Task: estimate the r2SCAN result for Ni5Cu7 intermetallic (C2/m, #12).
Answer: mean atoms-in-molecules (AIM) charge on Ni -0.03 e and mean atoms-in-molecules (AIM) charge on Cu 0.02 e

Task: estimate the r2SCAN result for plutonium nickel carbide (PuNiC2) (Amm2, #38).
Answer: mean atoms-in-molecules (AIM) charge on Pu 1.57 e, mean atoms-in-molecules (AIM) charge on Ni 0.20 e and mean atoms-in-molecules (AIM) charge on C -0.89 e

Task: estimate the r2SCAN result for Y2MgPd9 intermetallic (P4/mmm, #123).
Answer: mean atoms-in-molecules (AIM) charge on Y 1.74 e, mean atoms-in-molecules (AIM) charge on Mg 1.61 e and mean atoms-in-molecules (AIM) charge on Pd -0.56 e

Task: estimate the r2SCAN result for zirconium cobalt germanide (Zr2Co3Ge4) (Cmce, #64).
Answer: mean atoms-in-molecules (AIM) charge on Zr 1.55 e, mean atoms-in-molecules (AIM) charge on Co -0.37 e and mean atoms-in-molecules (AIM) charge on Ge -0.50 e

Q: What does r2SCAN+rVV10 give for CsSbS2 (P2_1/c, #14)?
A: The mean atoms-in-molecules (AIM) charge on Cs is 0.82 e, the mean atoms-in-molecules (AIM) charge on Sb is 1.16 e and the mean atoms-in-molecules (AIM) charge on S is -0.99 e.

Q: What does r2SCAN give for La2Pd3GaSn4 intermetallic (P-4m2, #115)?
A: The mean atoms-in-molecules (AIM) charge on La is 1.56 e, the mean atoms-in-molecules (AIM) charge on Pd is -0.98 e, the mean atoms-in-molecules (AIM) charge on Ga is -0.15 e and the mean atoms-in-molecules (AIM) charge on Sn is -0.01 e.

Q: What does r2SCAN give for FrCr3S5 (C2/m)?
A: The mean atoms-in-molecules (AIM) charge on Fr is 0.82 e, the mean atoms-in-molecules (AIM) charge on Cr is 1.40 e and the mean atoms-in-molecules (AIM) charge on S is -1.01 e.

Task: estimate the r2SCAN+U result for Am2ZrTiO6 (I4/m).
Answer: mean atoms-in-molecules (AIM) charge on Am 1.69 e, mean atoms-in-molecules (AIM) charge on Zr 2.56 e, mean atoms-in-molecules (AIM) charge on Ti 2.29 e and mean atoms-in-molecules (AIM) charge on O -1.37 e

Q: What does r2SCAN give for Cu2MnSnSe3S (Cm)?
A: The mean atoms-in-molecules (AIM) charge on Cu is 0.46 e, the mean atoms-in-molecules (AIM) charge on Mn is 1.13 e, the mean atoms-in-molecules (AIM) charge on Sn is 1.29 e, the mean atoms-in-molecules (AIM) charge on Se is -0.79 e and the mean atoms-in-molecules (AIM) charge on S is -0.95 e.

Task: estimate the r2SCAN result for TlPdIO6 (P312, #149).
Answer: mean atoms-in-molecules (AIM) charge on Tl 0.91 e, mean atoms-in-molecules (AIM) charge on Pd 1.52 e, mean atoms-in-molecules (AIM) charge on I 3.49 e and mean atoms-in-molecules (AIM) charge on O -0.99 e

Task: estimate the r2SCAN result for KNbO3 (Pm-3m).
Answer: mean atoms-in-molecules (AIM) charge on K 0.84 e, mean atoms-in-molecules (AIM) charge on Nb 2.89 e and mean atoms-in-molecules (AIM) charge on O -1.24 e

Q: What does r2SCAN+rVV10 give for Ag3Sn4Te8 (C2/m)?
A: The mean atoms-in-molecules (AIM) charge on Ag is 0.21 e, the mean atoms-in-molecules (AIM) charge on Sn is 0.76 e and the mean atoms-in-molecules (AIM) charge on Te is -0.46 e.

Q: What does r2SCAN+rVV10 give for Y8Si3Te3Se (R-3m, #166)?
A: The mean atoms-in-molecules (AIM) charge on Y is 1.59 e, the mean atoms-in-molecules (AIM) charge on Si is -2.25 e, the mean atoms-in-molecules (AIM) charge on Te is -1.48 e and the mean atoms-in-molecules (AIM) charge on Se is -1.52 e.

Task: estimate the r2SCAN result for Mg8PtAu2 intermetallic (C2/m, #12).
Answer: mean atoms-in-molecules (AIM) charge on Mg 1.48 e, mean atoms-in-molecules (AIM) charge on Pt -4.46 e and mean atoms-in-molecules (AIM) charge on Au -3.68 e

Task: estimate the r2SCAN result for K3ReClF6 (P4/mbm, #127).
Answer: mean atoms-in-molecules (AIM) charge on K 0.89 e, mean atoms-in-molecules (AIM) charge on Re 2.50 e, mean atoms-in-molecules (AIM) charge on Cl -0.82 e and mean atoms-in-molecules (AIM) charge on F -0.73 e

Task: estimate the r2SCAN+rVV10 result for FeIn2Te3Se (P1, #1).
Answer: mean atoms-in-molecules (AIM) charge on Fe 0.79 e, mean atoms-in-molecules (AIM) charge on In 0.87 e, mean atoms-in-molecules (AIM) charge on Te -0.57 e and mean atoms-in-molecules (AIM) charge on Se -0.81 e

Task: estimate the r2SCAN result for ZrCoBN (P4/nmm, #129).
Answer: mean atoms-in-molecules (AIM) charge on Zr 2.06 e, mean atoms-in-molecules (AIM) charge on Co -0.27 e, mean atoms-in-molecules (AIM) charge on B 0.24 e and mean atoms-in-molecules (AIM) charge on N -2.04 e

Q: What does r2SCAN give for LiCrN2 (Pna21)?
A: The mean atoms-in-molecules (AIM) charge on Li is 0.89 e, the mean atoms-in-molecules (AIM) charge on Cr is 1.78 e and the mean atoms-in-molecules (AIM) charge on N is -1.34 e.

Q: What does r2SCAN give for Y3MgIr3Zn2 intermetallic (Amm2, #38)?
A: The mean atoms-in-molecules (AIM) charge on Y is 1.68 e, the mean atoms-in-molecules (AIM) charge on Mg is 1.50 e, the mean atoms-in-molecules (AIM) charge on Ir is -2.20 e and the mean atoms-in-molecules (AIM) charge on Zn is 0.02 e.

Q: What does r2SCAN give for Y4IrIn intermetallic (F-43m, #216)?
A: The mean atoms-in-molecules (AIM) charge on Y is 1.20 e, the mean atoms-in-molecules (AIM) charge on Ir is -3.00 e and the mean atoms-in-molecules (AIM) charge on In is -1.71 e.

Q: What does r2SCAN+U give for CaFeO3 (P21/c)?
A: The mean atoms-in-molecules (AIM) charge on Ca is 1.61 e, the mean atoms-in-molecules (AIM) charge on Fe is 1.97 e and the mean atoms-in-molecules (AIM) charge on O is -1.19 e.

Task: estimate the r2SCAN result for CaPtInSn intermetallic (Amm2, #38).
Answer: mean atoms-in-molecules (AIM) charge on Ca 1.39 e, mean atoms-in-molecules (AIM) charge on Pt -1.57 e, mean atoms-in-molecules (AIM) charge on In 0.16 e and mean atoms-in-molecules (AIM) charge on Sn 0.01 e

Q: What does r2SCAN give for AgZnSn (I4/mmm)?
A: The mean atoms-in-molecules (AIM) charge on Ag is -0.24 e, the mean atoms-in-molecules (AIM) charge on Zn is 0.15 e and the mean atoms-in-molecules (AIM) charge on Sn is 0.08 e.

Task: estimate the r2SCAN+rVV10 result for Ca2PtBi intermetallic (P4/mmm, #123).
Answer: mean atoms-in-molecules (AIM) charge on Ca 1.35 e, mean atoms-in-molecules (AIM) charge on Pt -1.65 e and mean atoms-in-molecules (AIM) charge on Bi -1.05 e